DFT results

Q: What does r²SCAN+rVV10 give for Sr2CaIn2As4 (space group C2/m)?
A: The In–As nearest-neighbor distance is 2.58 Å, the Ca–As nearest-neighbor distance is 3.01 Å and the Sr–As nearest-neighbor distance is 3.22 Å.

Q: What does r²SCAN+rVV10 give for SnBi2S4 (space group C2/m, monoclinic)?
A: The Bi–S nearest-neighbor distance is 2.70 Å and the Sn–S nearest-neighbor distance is 2.81 Å.

Task: estimate the DFT-r2SCAN result for Cu2Mg5La (space group Immm, orthorhombic).
Answer: Mg–Cu nearest-neighbor distance 2.65 Å and La–Cu nearest-neighbor distance 3.22 Å

Q: What does DFT-r2SCAN give for RbMgSn (space group C2/m)?
A: The Mg–Sn nearest-neighbor distance is 2.89 Å and the Rb–Sn nearest-neighbor distance is 3.60 Å.

Task: estimate the DFT-r2SCAN result for MgLa6Ge2 (space group Immm, orthorhombic).
Answer: d_NN(Ge–Ge) 2.54 Å, La–Ge nearest-neighbor distance 3.08 Å and La–Mg nearest-neighbor distance 3.37 Å

Q: What does DFT-r2SCAN give for W7Mo5 (space group C2/m)?
A: The d_NN(Mo–Mo) is 2.74 Å and the W–Mo nearest-neighbor distance is 2.74 Å.

Task: estimate the r²SCAN+U result for PuNpKBr6 (space group P-31c, trigonal).
Answer: Np–Br nearest-neighbor distance 2.92 Å, Pu–Br nearest-neighbor distance 3.01 Å and K–Br nearest-neighbor distance 3.32 Å

Task: estimate the DFT-r2SCAN result for Ti2RhSe4 (space group C2/m, monoclinic).
Answer: Rh–Se nearest-neighbor distance 2.55 Å and Ti–Se nearest-neighbor distance 2.55 Å

Task: estimate the DFT-r2SCAN result for CeBaCs2O4 (space group P2/m, monoclinic).
Answer: Ce–O nearest-neighbor distance 2.18 Å, Ba–O nearest-neighbor distance 2.66 Å and Cs–O nearest-neighbor distance 3.02 Å

Q: What does DFT-r2SCAN give for rutile ZnF2 (space group P42/mnm)?
A: The Zn–F nearest-neighbor distance is 2.02 Å.

Task: estimate the DFT-r2SCAN result for GaCoIr2 (space group P4/mmm, tetragonal).
Answer: Ir–Co nearest-neighbor distance 2.59 Å and Ir–Ga nearest-neighbor distance 2.59 Å

Q: What does DFT-r2SCAN give for Al2Sr3Si3 (space group Cmcm, orthorhombic)?
A: The d_NN(Si–Si) is 2.35 Å, the Al–Si nearest-neighbor distance is 2.52 Å and the Sr–Si nearest-neighbor distance is 3.19 Å.

Q: What does r²SCAN+U give for sodium vanadyl phosphate (NaVO(PO4)) (space group P21/c, monoclinic)?
A: The P–O nearest-neighbor distance is 1.54 Å, the V–O nearest-neighbor distance is 1.65 Å and the Na–O nearest-neighbor distance is 2.26 Å.

Q: What does DFT-r2SCAN give for PdCo2Hf2 (space group P4/mbm, tetragonal)?
A: The d_NN(Co–Co) is 2.34 Å, the Hf–Co nearest-neighbor distance is 2.56 Å and the Co–Pd nearest-neighbor distance is 2.78 Å.

Q: What does r²SCAN+rVV10 give for EuI2F (space group P63/mmc, hexagonal)?
A: The Eu–F nearest-neighbor distance is 2.37 Å and the Eu–I nearest-neighbor distance is 3.31 Å.

Q: What does r²SCAN+U give for NpIn2CoO8 (space group C2/m, monoclinic)?
A: The Np–O nearest-neighbor distance is 1.87 Å, the Co–O nearest-neighbor distance is 1.88 Å and the In–O nearest-neighbor distance is 2.11 Å.

Q: What does DFT-r2SCAN give for La2ON (space group P-3m1)?
A: The La–N nearest-neighbor distance is 2.58 Å and the La–O nearest-neighbor distance is 2.63 Å.

Q: What does r²SCAN+rVV10 give for RbPu2Cl7 (space group Cmmm)?
A: The Pu–Cl nearest-neighbor distance is 2.70 Å and the Rb–Cl nearest-neighbor distance is 3.67 Å.

Q: What does DFT-r2SCAN give for Mg2AgK3F9 (space group C2/m, monoclinic)?
A: The Mg–F nearest-neighbor distance is 1.96 Å, the Ag–F nearest-neighbor distance is 2.05 Å and the K–F nearest-neighbor distance is 2.77 Å.

Q: What does DFT-r2SCAN give for Ni3RhPt4 (space group I4/mmm)?
A: The Ni–Pt nearest-neighbor distance is 2.61 Å and the Ni–Rh nearest-neighbor distance is 2.70 Å.

Q: What does DFT-r2SCAN give for CrMnN2 (space group I-42d, tetragonal)?
A: The Cr–N nearest-neighbor distance is 1.86 Å and the Mn–N nearest-neighbor distance is 2.00 Å.

Q: What does DFT-r2SCAN give for Al4Fe7Cr (space group P-3m1, trigonal)?
A: The d_NN(Fe–Fe) is 2.41 Å, the Fe–Al nearest-neighbor distance is 2.46 Å and the Cr–Fe nearest-neighbor distance is 2.51 Å.

Q: What does r²SCAN+rVV10 give for Ag3IBr6 (space group P21)?
A: The Ag–Br nearest-neighbor distance is 2.53 Å and the I–Br nearest-neighbor distance is 2.68 Å.

Q: What does r²SCAN+U give for PaFe2MgO6 (space group R3, rhombohedral)?
A: The Fe–O nearest-neighbor distance is 1.98 Å, the Mg–O nearest-neighbor distance is 2.11 Å and the Pa–O nearest-neighbor distance is 2.15 Å.